Computed values

| Crystal | Symmetry | Method | Result |
|---|---|---|---|
| strontium beryllium phosphide SrBe2P2 | I4/mmm, #139 | PET-MAD-S 1.6+D3(BJ) (machine-learned potential) | elastic stiffness constant C44 38.16 GPa; VRH Poisson's ratio 0.227; vL (polycrystal) 6.476 km s⁻¹; transverse sound velocity vt of the polycrystalline aggregate 3.850 km s⁻¹; θD^el 497.6 K |
| Sc-Pt-Ag compound Sc4Pt2Ag | R-3m, #166 | SevenNet-0 (machine-learned potential) | elastic stiffness constant C44 25.27 GPa; VRH Poisson's ratio 0.411; vL (polycrystal) 3.818 km s⁻¹; transverse sound velocity vt of the polycrystalline aggregate 1.486 km s⁻¹; θD^el 183.9 K |
| scandium titanium platinum nitride ScTi2PtN | I4/mcm, #140 | PET-OMAD-S (machine-learned potential) | elastic stiffness constant C44 97.25 GPa; VRH Poisson's ratio 0.270; vL (polycrystal) 6.066 km s⁻¹; transverse sound velocity vt of the polycrystalline aggregate 3.408 km s⁻¹; θD^el 467.4 K |
| barium rhodium germanide BaRh3Ge2 | P6/mmm, #191 | HSEsol | elastic stiffness constant C44 85.69 GPa; VRH Poisson's ratio 0.270; vL (polycrystal) 5.300 km s⁻¹; transverse sound velocity vt of the polycrystalline aggregate 2.977 km s⁻¹; θD^el 379.1 K |
| Mn-Co-Al compound Mn2CoAl | P4mm, #99 | SevenNet-l3i5 (machine-learned potential) | elastic stiffness constant C44 131.0 GPa; VRH Poisson's ratio 0.310; vL (polycrystal) 6.449 km s⁻¹; transverse sound velocity vt of the polycrystalline aggregate 3.385 km s⁻¹; θD^el 499.4 K |
| Mg-Sc-Cu compound Mg2Sc3Cu | P4/mmm, #123 | SevenNet-l3i5 (machine-learned potential) | elastic stiffness constant C44 30.89 GPa; VRH Poisson's ratio 0.341; vL (polycrystal) 4.945 km s⁻¹; transverse sound velocity vt of the polycrystalline aggregate 2.428 km s⁻¹; θD^el 292.7 K |
| hafnium titanium nitride Hf4Ti3N7 | R3m, #160 | MACE-MPA-0 (machine-learned potential) | elastic stiffness constant C44 155.7 GPa; VRH Poisson's ratio 0.274 |
| Sc4Sb3AsO12 | R3m, #160 | MACE-MPA-0+D3(BJ) (machine-learned potential) | elastic stiffness constant C44 25.25 GPa; highest zone-center phonon frequency of the computed cell 698.2 cm⁻¹; energy relative to the composition-weighted average of ScAsO3 and ScSbO3 in their R3m forms 3.896 meV per atom; VRH Poisson's ratio 0.311; vL (polycrystal) 5.429 km s⁻¹; transverse sound velocity vt of the polycrystalline aggregate 2.841 km s⁻¹ |
| Zr4C3P | R-3m | MACE-MPA-0 (machine-learned potential) | elastic stiffness constant C44 139.1 GPa; VRH Poisson's ratio 0.240; vL (polycrystal) 7.691 km s⁻¹; transverse sound velocity vt of the polycrystalline aggregate 4.496 km s⁻¹; θD^el 611.7 K |
| strontium rhodium antimonide Sr6RhSb2 | P-62m, #189 | PET-OMAD-S (machine-learned potential) | elastic stiffness constant C44 21.98 GPa; VRH Poisson's ratio 0.255; vL (polycrystal) 3.424 km s⁻¹; transverse sound velocity vt of the polycrystalline aggregate 1.964 km s⁻¹; θD^el 201.6 K |
| francium bismuth fluoride Fr2BiF6 | P-3m1, #164 | DFT (PBEsol) | elastic stiffness constant C44 10.12 GPa; VRH Poisson's ratio 0.310; vL (polycrystal) 2.201 km s⁻¹; transverse sound velocity vt of the polycrystalline aggregate 1.155 km s⁻¹; θD^el 138.7 K |
| 1T-zirconium disulfide | - | rVV10 | elastic stiffness constant C44 9.81 GPa; VRH Poisson's ratio 0.241 |
| Ag2HgGeSe4 | I-42m, #121 | SevenNet-0 (machine-learned potential) | elastic stiffness constant C44 10.75 GPa; VRH Poisson's ratio 0.408; vL (polycrystal) 3.059 km s⁻¹; transverse sound velocity vt of the polycrystalline aggregate 1.207 km s⁻¹; θD^el 134.5 K |
| potassium indium chloride K4InCl5 | I4/m, #87 | PET-OMAD-S (machine-learned potential) | elastic stiffness constant C44 5.37 GPa; highest zone-center phonon frequency of the computed cell 140.4 cm⁻¹; VRH Poisson's ratio 0.299; vL (polycrystal) 3.556 km s⁻¹; transverse sound velocity vt of the polycrystalline aggregate 1.903 km s⁻¹; θD^el 202.5 K |
| Sc-Ru-Au compound Sc3Ru2Au | P4/mmm, #123 | MACE-MPA-0 (machine-learned potential) | elastic stiffness constant C44 48.64 GPa; VRH Poisson's ratio 0.300; vL (polycrystal) 4.782 km s⁻¹; transverse sound velocity vt of the polycrystalline aggregate 2.554 km s⁻¹; θD^el 326.8 K |
| Al-Pt-Pd compound AlPtPd2 | C2/m, #12 | PET-OMAD-S (machine-learned potential) | elastic stiffness constant C44 92.13 GPa; VRH Poisson's ratio 0.348; vL (polycrystal) 4.680 km s⁻¹; transverse sound velocity vt of the polycrystalline aggregate 2.260 km s⁻¹; θD^el 311.7 K |